Simulation summary

Crystal, Space group, Case, Functional, Remark, Result
Si, -, "vanadium in an interstitial position next to a substitutional Au dopant, charge +2, spin 1, about C2v symmetry, nucleus: V with 9 Si at 2.45 to 2.77 Å and 1 Au at 2.75 Å, part of the defect and with the most spin", PBEsol on HSE06 geometries, -, Voronoi spin population of the atom 1.296 electrons
Al diffusion along the coincidence interface of Cu(111) with two sheets of 2H-MoS2, -, "matched at 19:12 surface cells, rotated by 6.6°, MoS2 strained by -0.2% and -0.2%", RPBE+D4, the same calculation in r2SCAN missed its lab check; an idealized interface, segregation energy relative to the most stable site in bulk Cu (negative = favourable) 0.04 eV
"amorphous mixed oxide of indium, gallium and zinc in the atomic proportions 1:4:1", -, "Ga atom (bonded to 4 O at 1.82 to 1.87 Å), defect-free, quenched sample 7", r2SCAN with semicore states, such values missed their lab check; a learned potential made the glass, quadrupole interaction constant C_Q of the ⁷¹Ga nucleus -4.8 MHz
"chlorinated monoclinic HfO2(-111), with 9.2 Cl per nm²", -, "reaction Hf* + 4 Cl* + 2 Hacnac(g) → Hf vacancy + HfCl2(acnac)2(g) + 2 HCl(g) (acnac = 4-iminopent-2-en-2-olate) at a top Hf atom (originally bonded to 4 O and 3 Cl), 1.31 nm² cell", RPBE//r2SCAN+rVV10, r2SCAN+rVV10 missed its lab check on which materials etch; includes the strain of a crowded layer; may include a rearrangement of the surface, energy change of the overall reaction per etched atom -2.41 eV
O vacancy near the interface of HfO2/SiO2 on Si(110), -, "0.9 Å into the amorphous HfO2 from interface 2, the first interface of SiO2 with HfO2, total charge +1, reaction: H in the O vacancy → the vacancy + H on a nearby anion", HSE06 + transition-state theory with a kT/h prefactor, one path at one site in one model; not checked against measurements, "common logarithm of the forward rate coefficient in s⁻¹, with zero-point correction, at 125 °C -26.2; common logarithm of the forward rate coefficient in s⁻¹, with zero-point correction, at 400 °C -10.0"
O vacancy with 2 N in place of 2 O beside it near the interface of amorphous Al2O3 on monolayer MoS2, -, 1.5 Å into the amorphous Al2O3 from interface 1, HSE06+D3(BJ), one site in one model; shallow levels aren't counted; includes a wider rearrangement of the stack; a more oxidized form may be more stable; its depth differs with its charge, most stable charge state for E_F at the valence band maximum of monolayer MoS2 3 e; energetically most favourable defect charge with the Fermi level at the CB edge of a single MoS2 layer 0.00 e
gaseous Ga(OH2), -, name: aquagallium, binary-encounter-Bethe (BEB) theory on G0W0 levels//ωB97X-D3(BJ), this method missed its lab check, peak total electron-impact ionisation cross-section 7.32 Å²
HfSiO4, I41/amd, interstitial Ta, DFT (r2SCAN), the spin is unsure; a lower state may be missing; this charge state isn't settled, "m_loc(Ta), q = +4, PAW-sphere projection 0.53 μ_B; m_loc(Ta), q = +2, PAW-sphere projection 0.58 μ_B; m_loc(Ta), q = 0, PAW-sphere projection 0.63 μ_B; m_loc(Ta), q = -2, PAW-sphere projection 0.59 μ_B; m_loc(Ta), q = -4, PAW-sphere projection 0.47 μ_B"
TS3 for Ta–O cleavage by HF in the Ta2O5 cluster model TaO(OH)2-OTaO(OH)2 in aqueous solution, -, "3 further explicit waters, etchant at 1 mol/L, a path on which the metal first binds the new group; at this point: Ta-O breaks and H transfer", ωB97M-V/SMD//B3LYP-D4, -, Wiberg bond index of the Ta–O bond to the leaving group 0.06; partial charge on the central Ta from IAO population analysis 1.98 e; IAO partial charge of the leaving oxygen atom -0.81 e
orthorhombic TiSi2, No. 70, "Ca replacing Si (Ca(Si)), rich limits set by the pure elements or spontaneous vacancies, ignoring other compounds", PBEsol on r2SCAN geometries, not checked against measurements, "Ca impurity formation energy in the Ti-rich limit, referenced to bulk Ca 2.21 eV; Ca impurity formation energy in the Si-rich limit, referenced to bulk Ca 3.21 eV"
GaAl3P4, P-43m, "Ce on Al's site, an ordered alloy", DFT (r2SCAN), -, "r_min(Ce–P), charge state q = +1 2.64 Å; off-centre displacement of the Ce atom at charge +1 0.38 Å; r_min(Ce–P), charge state q = 0 2.73 Å; off-centre displacement of the Ce atom at charge 0 0.09 Å"
wurtzite AlN with Zn on 8.33% of the cation sites and Hf on 8.33% of the cation sites, -, "(0001) film at -1% biaxial strain, one quasi-random Al40Zn4Hf4N48 cell, uniform polarization reversal through the layered hexagonal structure", r2SCAN+rVV10, not checked against measurements, switching barrier E_b 430.8 meV per formula unit; energy difference between the reversed and initial states at fixed dopant positions 3.3 meV per formula unit; half of the polarisation reversal 2P_s along the c-axis 131.0 μC/cm²